First-principles data

tetragonal intermetallic CdAgCu (space group I4mm, tetragonal); r2SCAN+D3(BJ)-ATM; E_f: 0.05 eV atom⁻¹
hexagonal chromium nitride Cr3N (space group P6_322, hexagonal); RPA@r2SCAN; E_f: -0.27 eV atom⁻¹
orthorhombic CsTaO3 (cesium tantalate) (space group Cmmm, orthorhombic); DFT (PBEsol); E_f: -2.56 eV atom⁻¹
rhombohedral nickel palladium copper phosphide NiPd2Cu3P6 (space group R-3, rhombohedral); HSE06 hybrid DFT; E_f: -0.11 eV atom⁻¹
monoclinic sodium gold lead selenide NaAuPbSe2 (space group P2/c, monoclinic); DFT (PBEsol); E_f: -0.53 eV atom⁻¹
hexagonal GaAs (gallium arsenide) (space group P6_3/mmc, hexagonal); DFT-LDA; E_f: -0.03 eV atom⁻¹; vs experiment: GaAs (F-43m): formation enthalpy = -17 kcal/mol (298 K)
monoclinic Al3InP2Sb2 (space group Cm, monoclinic); PET-OMat-S (machine-learned potential); E_f: -0.29 eV atom⁻¹
HfWGe2Si2 (space group P4mm); MS-PBEl; E_f: -0.23 eV atom⁻¹
orthorhombic intermetallic TaNbTi (space group Imma, orthorhombic); r2SCAN meta-GGA; E_f: 0.14 eV atom⁻¹
rhombohedral barium calcium iodide BaCa2I6 (space group R-3m, rhombohedral); rev-vdW-DF2 (remark: doubtful: it includes the strain energy of another functional's geometry); E_f: -1.98 eV atom⁻¹
cubic Ba4NaB3N6 (space group Im-3m, cubic); SG4; E_f: -0.97 eV atom⁻¹
orthorhombic cesium hafnium selenide Cs2HfSe3 (space group Cmcm, orthorhombic); DFT (PBEsol); E_f: -1.38 eV atom⁻¹
hexagonal intermetallic LiRu (space group P-6m2, hexagonal); DFT (PBEsol); E_f: 0.24 eV atom⁻¹
InGeGaTe3 (space group I4mm); r2SCAN+SOC; E_f: -0.19 eV atom⁻¹
tetragonal platinum vanadium silicide PtV2Si2 (space group P4/mbm, tetragonal); r2SCAN meta-GGA; E_f: -0.56 eV atom⁻¹
orthorhombic iron indium boride Fe2InB2 (space group Cmmm, orthorhombic); PET-OMat-S (machine-learned potential); E_f: -0.10 eV atom⁻¹
tetragonal intermetallic Sc3HgGa2 (space group P4/mmm, tetragonal); HSE06 hybrid DFT; E_f: -0.60 eV atom⁻¹
MgY2Ag (space group Fm-3m); r2SCAN+SOC; E_f: -0.18 eV atom⁻¹
orthorhombic ordered ZrTe0.5Se0.5 (space group Imma, orthorhombic); vdW-DF3-opt1; E_f: -1.10 eV atom⁻¹
tetragonal intermetallic Au2InZn3 (space group P-4m2, tetragonal); DFT-LDA; E_f: 0.00 eV atom⁻¹
trigonal AlGa5N4Sb2 (space group P3m1, trigonal); HSE06 hybrid DFT; E_f: -0.30 eV atom⁻¹
rhombohedral SbAlF6 (space group R-3, rhombohedral); r2SCAN meta-GGA; E_f: -3.07 eV atom⁻¹
monoclinic Ge3Se2Te (space group P2_1/m, monoclinic); DFT (PBEsol) (remark: doubtful: the cell's symmetry or starting geometry may have kept it from a lower structure); E_f: -0.18 eV atom⁻¹
orthorhombic indium gallium silicide InGa2Si (space group Pmmm, orthorhombic); TM (remark: doubtful: it includes the strain energy of another functional's geometry); E_f: 0.13 eV atom⁻¹
Sr2AuAs (space group R-3m); HSE06 hybrid DFT (remark: doubtful: it includes the strain energy of another functional's geometry); E_f: -0.97 eV atom⁻¹
In2Ga3P4Sb (space group Cm); r2SCAN+SOC (remark: doubtful: it includes the strain energy of another functional's geometry); E_f: -0.38 eV atom⁻¹
orthorhombic intermetallic MgTaIr2 (space group Pmmm, orthorhombic); PET-MAD-S 1.6 (machine-learned potential); E_f: -0.63 eV atom⁻¹
tetragonal silver zinc aluminum sulfide AgZn2AlS4 (space group I-42m, tetragonal); r2SCAN+D4; E_f: -0.99 eV atom⁻¹
orthorhombic intermetallic Zn2CuAl (space group Cmmm, orthorhombic); HSE06 hybrid DFT (remark: doubtful: it includes the strain energy of another functional's geometry); E_f: 0.00 eV atom⁻¹
tetragonal scandium titanium gallium oxide Sc2TiGaO (space group P4/mmm, tetragonal); DFT (PBEsol); E_f: -1.50 eV atom⁻¹
trigonal tantalum niobium vanadium carbide Ta2Nb3VC3 (space group P3m1, trigonal); r2SCAN meta-GGA; E_f: -0.62 eV atom⁻¹
BeCdSi2As4 (space group I-4); DFT (PBEsol); E_f: -0.11 eV atom⁻¹